Simulation summary

(0001)-oriented alpha-quartz silicon(IV) oxide surface (space group No. 154), thickness t = 5.5 Å; RPBE+D3 (remark: doubtful: it includes the strain energy of another functional's geometry); specific surface energy: 2.14 J m⁻² [experimental value: SiO2 (quartz, P3121): mean surface energy 0.78 J/m² (powder)]
orthorhombic PtNiSi₂ (platinum nickel silicide) (space group No. 31), (100) facet, thickness t = 7.0 Å; PET-OMat-S (machine-learned potential); specific surface energy: 1.51 J m⁻²
SrCu2Ga (space group R-3m), (11-20) surface, 8.4 Å film; PBE (remark: doubtful: it includes the strain energy of another functional's geometry); specific surface energy: 0.90 J m⁻²
(001)-oriented beta-molybdenum digermanide surface, thickness t = 16.4 Å; PET-OMAD-S (machine-learned potential); specific surface energy: 1.61 J m⁻²
Ta2Mo2CN (space group I-4m2), (100) surface, 6.5 Å film; r2SCAN; specific surface energy: 2.17 J m⁻²
(101)-oriented tetragonal indium(II) telluride surface, thickness t = 8.3 Å; PBE; specific surface energy: 0.30 J m⁻²
(112̄0)-oriented trigonal ordered In₀.₂₅Ga₀.₅Sc₀.₂₅N surface (space group No. 156), thickness t = 8.4 Å; PET-OMAD-S (machine-learned potential); specific surface energy: 1.38 J m⁻²
(110)-oriented tetragonal intermetallic CoCu₂Ti surface (space group No. 99), thickness t = 8.6 Å; PBE (remark: doubtful: it includes the strain energy of another functional's geometry); specific surface energy: 1.71 J m⁻²
Ag2CuAl (space group I-4m2), (100) surface, 5.7 Å film; PBEsol; specific surface energy: 1.36 J m⁻²
(111)-oriented antifluorite diiridium phosphide surface, thickness t = 16.1 Å; r2SCAN+rVV10 (remark: doubtful: it includes the strain energy of another functional's geometry); specific surface energy: 2.38 J m⁻²
W3Ag (space group Cmmm), (010) surface, 4.4 Å film; PBE (remark: doubtful: it includes the strain energy of another functional's geometry); specific surface energy: 2.14 J m⁻²
LaAgCoGe2 (space group I-4m2), (100) surface, 6.3 Å film; PBEsol; specific surface energy: 1.33 J m⁻²